First-principles data

1. K3Cr(O2)4 (I-42m): r²SCAN rigidity modulus 20.5 GPa, elastic modulus 52.7 GPa, transverse contraction ratio 0.28, density 2.92 g cm⁻³, B 39.5 GPa, universal anisotropy 0.52; vs measured: density 2.89 g/cm³ (tetragonal)
2. cesium nickel vanadium fluoride (Cs2Ni3VF12) (R-3m): r2SCAN+U magnetic polarization J 0.13 T
3. MgPuN2 (C2/m): r²SCAN ΔHf -1.25 eV per atom
4. praseodymium calcium oxyborate (Cm): r²SCAN shortest B–O distance 1.37 angstrom, shortest Ca–O distance 2.29 angstrom, shortest Pr–O distance 2.31 angstrom